LAK gives MoSi6W2 (space group Fmmm, no. 69) an average DOS within approximately ±0.4 eV of the Fermi level of 0.088 states/eV per atom.
GGA-PBEsol gives Ta_Nb in MoNbW2 (space group Pmmm, no. 47) (dopant: Ta, 25%) an average DOS within approximately ±0.4 eV of the Fermi level of 0.450 states/eV per atom.
GGA-PBEsol predicts that Ag5NiSn2 (space group Pmm2, no. 25) has an average DOS within approximately ±0.4 eV of the Fermi level of 0.373 states/eV per atom.
WC predicts that CaIn2 (space group P63/mmc, no. 194) ((0001) biaxial strain, ε_∥ = -2.4%) has an average DOS within approximately ±0.4 eV of the Fermi level of 0.174 states/eV per atom.
GGA-PBEsol predicts that Y_Zr in a sheet of SeTeZr (dopant: Y, 8.33%) has an average DOS within approximately ±0.4 eV of the Fermi level of 0.209 states/eV per atom.
GGA-PBEsol gives PtSTe (space group P3m1, no. 156) an average DOS within approximately ±0.4 eV of the Fermi level of 0.280 states/eV per atom.
PBE+SOC gives neutral V_Cu in Al4CuIr (space group I422, no. 97) (simulation box of 24 atoms) an average DOS within approximately ±0.4 eV of the Fermi level of 0.437 states/eV per atom.
GGA-PBE gives Ge substituting for Ga (next to 8 Ga, 3 W and 1 Zr) in ZrWGa6 (space group C2/m) (8.33% Ge) an average DOS within approximately ±0.4 eV of the Fermi level of 0.320 states/eV per atom.
GGA-PBE predicts that neutral V_Si (8-fold site) in C49-titanium disilicide (simulation box of 30 atoms) has an average DOS within approximately ±0.4 eV of the Fermi level of 0.327 states/eV per atom.
TPSS predicts that PdAuSn8 (space group C222) has an average DOS within approximately ±0.4 eV of the Fermi level of 0.449 states/eV per atom.
GGA-PBEsol gives Si substituting for Be (6-fold site) in Be5Au (space group F-43m) (20% Si) an average DOS within approximately ±0.4 eV of the Fermi level of 0.268 states/eV per atom.
rev-vdW-DF2 predicts that neutral V_Al (next to 6 Al and 4 Ir) in Al4Ir2MoRu2 (space group P3m1, no. 156) (simulation box of 36 atoms) (remark: doubtful: a label or description may not fit the structure that was computed) has an average DOS within approximately ±0.4 eV of the Fermi level of 0.673 states/eV per atom.